| formula | space group | system | theory | remark | result | experimental value |
|---|---|---|---|---|---|---|
| Ge4SeTe3 | No. 8 | - | HSE | - | theoretical widest gap in the density of states around EF 0.746 eV; theoretical HOMO-LUMO gap 0.746 eV | - |
| wurtzite MgTe | - | Ti-for-Mg substitution, substituted fraction x = 1/24 | HSE | doubtful | theoretical widest gap in the density of states around EF 2.400 eV | undoped MgTe (β, wurtzite, P63mc): band gap 3.49 eV (direct) |
| 4H-SiC | - | Ti-for-Si substitution (site 1 of 2), 25% Ti doping | B3PW91 | - | theoretical widest gap in the density of states around EF 2.320 eV; theoretical HOMO-LUMO gap 2.320 eV | undoped SiC (4H, P63mc): band gap 3.26 eV (below 5 K) |
| silver mercury tin selenide (Ag4Hg3Sn2Se9) | No. 1 | - | HSE | - | theoretical widest gap in the density of states around EF 0.778 eV; theoretical HOMO-LUMO gap 0.778 eV | - |